Calculated properties

formula & space group & case & theory & defect formation energy [eV] \\
\hline
CaPdRuGe2 & I-4m2, tetragonal & neutral calcium-site vacancy, 25-atom supercell, elemental reference states & SevenNet-0 (machine-learned potential) & 3.01 \\